Calculated properties

When the initial uptake of trichloro(cyclopentadienyl)hafnium with no inhibitor on bare Pt(111) vs. a-SiO2 (4.1 OH/nm²) (P_prec = 10 Pa) is calculated with transition-state theory on optB88-vdW//r²SCAN+rVV10 (no better than guessing on published processes) (remark: r2SCAN+rVV10 missed its lab check on sticking probabilities; first steps on ideal surfaces, not a film's selectivity; one patch of a glass that a learned potential made; the slab has a lower form; this approach missed its lab check on selectivity; uptake on Pt(111) may be too high; uptake on SiO2 may be too low), the log10 of the ratio of the uptake rate on Pt(111) to that on SiO2 at 150 °C is 0.2, the log10 of the ratio of the uptake rate on Pt(111) to that on SiO2 at 250 °C is 1.0 and the log10 of the ratio of the uptake rate on Pt(111) to that on SiO2 at 350 °C is 1.5.